Crystal; Space group; System; Functional; Result
orthorhombic TiTa3S6; Cmcm; (010) surface; r²SCAN+rVV10; surface energy 1.33 J/m2
orthorhombic Re2O7; P2_12_12_1; -; HSE06; computed band gap 4.27 eV
trigonal CaBi2O6; P-31m; start: r²SCAN; GW (G0W0@r²SCAN); computed band gap 2.92 eV
monoclinic Mg2ScSbN4; P2/c; substitutional zinc on the scandium site (Zn_{Sc}); the study of a defect in HSE06 (with r²SCAN+rVV10's lattice and size correction); "defect's donor level by HSE06, below the conduction-band bottom 3.62 eV; defect's acceptor level by HSE06, above the valence-band top 0.19 eV; defect's deepest level by HSE06, from the nearer band edge 0.19 eV"